DFT results

We ran r2SCAN meta-GGA on Ag4Au5Zn (P4/mmm) and found that its volume is 17 Å³ per atom.
When As substituting for O (3-fold site) in ScIn2AlO6 (C2/m) (1 in 24) is calculated with MACE-MPA-0 (machine-learned potential), the substitution energy is 6.0 eV.
When neutral V_{Ca} in CaSe8Y6 (Fm-3m) (supercell size: 60 atoms, reference: pure elements) is calculated with DFT (PBEsol) (remark: doubtful), the formation energy is 2.3 eV.
We ran DFT (PBEsol) on AgNi3SbSn2 (Cm) and found that its lowest optical phonon at the zone centre (negative if imaginary) is 78.46 cm⁻¹.
When BaPt2Sb2 (C2/m) is calculated with r2SCAN+rVV10+SOC (remark: doubtful: it includes the strain energy of another functional's geometry), the formation energy is -0.9 eV per atom.
When Ca_{Mg} in CuMgZr4 (P4/mmm) (1 out of 4) is calculated with BLYP (remark: doubtful: it includes the strain energy of another functional's geometry), the substitution energy is 0.8 eV.
When neutral H_{i} in AuFe2Pd6 (Fmmm) (27 atoms/cell) is calculated with r2SCAN+rVV10, the density of states within about 0.4 eV of the Fermi level is 0.615 states/eV per atom, the spin polarisation near the Fermi level is -52.26 %, the net spin moment of the cell is 25.28 μB and the largest spin moment on one atom is 3.498 μB.
When Ir5ZnAl4 (P4/mmm) is calculated with r2SCAN+D3(BJ), the density of states within about 0.2 eV of the Fermi level is 0.118 states/eV per atom.
When ClCoHO(11-20) surface (P63mc) (4.9 Å slab) is calculated with DFT (PBEsol), the largest spin moment on one atom is 2.406 μB.
When AlN6Sc4Y(100) surface (C2/m) (4.7 Å slab) is calculated with HISS (remark: doubtful: it includes the strain energy of another functional's geometry), the surface energy is 3.6 J/m².
When Mn_{Ti} (3-fold site) in GaN2Ti3 (P63/mmc) (1 out of 24) is calculated with DFT (PBEsol), the density of states within about 0.4 eV of the Fermi level is 0.466 states/eV per atom, the spin polarisation near the Fermi level is -1.73 %, the net spin moment of the cell is 0.655 μB and the largest spin moment on one atom is 1.160 μB.
When AlBaPdZn(11-20) surface (R3m) (10.9 Å slab) is calculated with DFT (PBEsol), the work function is 3.0 eV.
We ran vdW-DF2 on W_{Pb} in galena (PbS) (Fm-3m) (1 out of 16) (remark: doubtful: the moment doesn't fit the electron count, so bands are partly filled on this k-mesh) and found that its net spin moment of the cell is 3.211 μB and its largest spin moment on one atom is 2.068 μB.
We ran TPSS on Cl_{Te} in MoSe6Te2W3 (Cm) (1 out of 4) and found that its calculated gap between filled and empty levels is 0.000 eV.
When AtBiS (P21/m) is calculated with r2SCAN+D3(BJ), the lattice constant a is 7.095 Å, the lattice constant b is 4.201 Å and the lattice constant c is 7.380 Å.
When Al4Ga4N7O (Cm) (pair in the close arrangement) is calculated with r2SCAN meta-GGA, the calculated widest gap near the Fermi level is 2.296 eV and the calculated gap between filled and empty levels is 0.000 eV.
When Au6Hf2Ru(001) surface (C2/m) (6.2 Å slab) is calculated with r2SCAN meta-GGA, the density of states within about 0.2 eV of the Fermi level is 0.636 states/eV per atom.
When Ge3SiSn4 (I-42m) is calculated with DFT (PBEsol), the formation energy is 0.1 eV per atom.
When CrGe2O8V (Imm2) is calculated with MACE-MPA-0 (machine-learned potential), the shear modulus (Hill average) is 101.0 GPa, the Young's modulus (Hill average) is 258.4 GPa, the highest zone-centre vibration of the computed cell is 783.0 cm⁻¹, the energy of mixing from CrGeO4 and VGeO4 in the I41md structure is -37.18 meV/atom, the Poisson's ratio (Hill average) is 0.279 and the longitudinal speed of sound in a polycrystal is 7.978 km/s.
We ran r2SCAN meta-GGA on AgBi2F8 (C2/m) (remark: without LO-TO splitting) and found that its highest zone-center phonon frequency is 387 cm⁻¹.
We ran DFT (PBEsol) on AgAlHg2Se4(100) surface (I-42m) (6.0 Å slab) and found that its calculated smallest direct gap is 1.826 eV.
When neutral Sb_{Ga} in GaIn2Sb3 (P21) (24 atoms/cell) is calculated with DFT (PBEsol), the calculated gap between filled and empty levels is 0.000 eV.
We ran EAM (force field) on Ag8Ti (I4/mmm) and found that its volume is 17 Å³ per atom.
When neutral V_{Ir} in CuIr2MgSc4 (R-3m) (32 atoms/cell) is calculated with r2SCAN meta-GGA, the mean outward shift of the defect site's first shell of neighbours is 0.041 Å and the largest shift of a host atom is 0.095 Å.
When the (111) surface of Rb2PoBr6 (Fm-3m) (12.5 Å film) is calculated with r2SCAN meta-GGA, the surface energy is 0.1 J/m².
When Al_{Fe} in BaFeLa2S5 (I4/mcm) (1 out of 4) is calculated with DFT (PBEsol) (remark: doubtful: it relaxed to a cell whose proportions differ from the given one's by over 8%), the substitution energy is -1.6 eV.
We ran DFT (PBEsol) on MgYbGa4 (P-6m2) and found that its density of states within about 0.2 eV of the Fermi level is 0.371 states/eV per atom, its shear modulus (Hill average) is 37.97 GPa, its Young's modulus (Hill average) is 95.27 GPa, its elastic constant C11 is 118.6 GPa, its elastic constant C12 is 62.47 GPa and its elastic constant C13 is 32.72 GPa.
We ran WC on NaO9Sr2Ta3 (P-3m1) and found that its density of states within about 0.4 eV of the Fermi level is 0.185 states/eV per atom.
When Zr_{V} in C15 TaV2 (Fd-3m) (1 out of 16) is calculated with SG4, the density of states within about 0.4 eV of the Fermi level is 1.183 states/eV per atom.
When Ge_{Al} (site 2 of 3) in Al6Ga2Sr (P4/mmm) (1 out of 24) is calculated with HSE06 hybrid DFT (remark: doubtful), the substitution energy is 0.5 eV.
When CaCu2Ni3 (Cmmm) is calculated with r2SCAN meta-GGA, the volume is 14 Å³ per atom.
When Co4NiPd8Pt3 (R3m) is calculated with EAM (force field), the volume is 14 Å³ per atom.